DFT results

Formula  Space group  System  Theory  Remark  Result  experiment
InAl5P6  P3m1  -  PBEsol  -  bulk modulus 83 GPa  -
Ta2W2Re  I4mm  -  MS-B86bl  -  DOS within ~0.2 eV of EF 0.335 states/eV per atom  -
Al2GaB2P5  Cm  uniaxial strain ε = +4.5% along [010]  r²SCAN  -  strain energy per atom 17.56 meV per atom; uniaxial stress σ (positive in tension) 7.240 GPa  -
InGa3P2As2  Pm  -  r²SCAN  -  calculated minimum direct band gap 0.773 eV  -
Ba2Sr2AsSbI2  P2/m  -  HSE06  -  softest optical mode frequency at q = 0 (negative if unstable) 18.12 cm-1  -
BaCa2SeO6  R-3  -  optB88-vdW  -  softest optical mode frequency at q = 0 (negative if unstable) 86.47 cm-1  -
AlB2-type HfB2  P6/mmm  +3% uniaxial strain along [11-20]  HSE06  -  calculated bandgap 0.00 eV  unstrained HfB2 (P6/mmm): band gap 0 eV (a metal, no gap)
Mg4ZnSe5  I-4m2  -  PBEsol  without LO-TO splitting  maximum zone-center phonon frequency (no LO-TO splitting) 334 cm-1  -
rock-salt titanium carbide  Fm-3m  uniaxial strain ε = +0.75% along [001]  HSE03  -  calculated bandgap 0.00 eV  -
Ba4PbO5  I4  -  r²SCAN  -  formation energy per atom -2.46 eV/atom  -
TiCoPtGa  I-4m2  -  r²SCAN  -  a 3.880 Å; unit-cell parameter c 7.193 Å; density ρ 11.39 g/cm^3; mean nearest-neighbour distance 2.645 Å; d_min(Ga–first shell) 2.645 Å; d_max from Ga to its first coordination shell 2.744 Å  -
CuY3N  Pm-3m  -  TM  -  formation energy per atom -0.65 eV/atom  -
Hf2Zr2Se5Te3  Pm  -  r2SCAN+D3(BJ)-ATM  -  formation energy per atom -1.36 eV/atom  -
TiRuAu2  P4/mmm  -  LAK  -  cell volume per atom 16.4 Å³/atom  -
MoRh  P21/m  -  PBEsol  doubtful: it relaxed to a cell whose proportions differ from the given one's by over 8%  intrinsic resistivity at 300 K 10.7 micro-ohm cm  -
TiVGe2Si2  F222  lattice fixed to that of TiNbGe2Si2  r2SCAN+SOC  -  calculated bandgap 0.00 eV  -